1. ordered In0.5Ga0.5O (R-3m), (11-20) facet, 7.5 Å thick film: HSE work function Φ 4.0 eV
2. Co2Al2Si (P-3m1), Cd_Al center, 1-in-12 replacement: r2SCAN+rVV10 near-Fermi-level density of states (DOS, window half-width ≈ 0.4 eV) 0.580 states/eV per atom
3. ordered AgInTe1.5S0.5 (C2): PET-MAD-S 1.6 (machine-learned potential) average volume per atom 31 Å^3/atom
4. ordered InP0.25As0.75 (R-3m), (10-10) facet, 5.7 Å thick film: HSE (remark: doubtful: it includes the strain energy of another functional's geometry) surface energy σ 0.4 J/m^2
5. chalcopyrite AgInSe2 (I-42d), (110) facet, 8.6 Å thick film: SCAN E_vac − E_CBM 4.5 eV
6. ReSTe (I-4m2), Pt_Re center, 1-in-8 replacement: LDA calculated energy gap between occupied and unoccupied states 0.000 eV
7. Mg6Ir2Ag (P-3m1), Cd_Mg center (next to 4 Ir and 10 Mg), 1-in-24 replacement: r2SCAN+SOC near-Fermi-level density of states (DOS, window half-width ≈ 0.4 eV) 0.371 states/eV per atom
8. ZrTi6Sb6 (P6/mmm), Hf_Ti center, 1-in-12 replacement: BEEF-vdW near-Fermi-level density of states (DOS, window half-width ≈ 0.4 eV) 0.624 states/eV per atom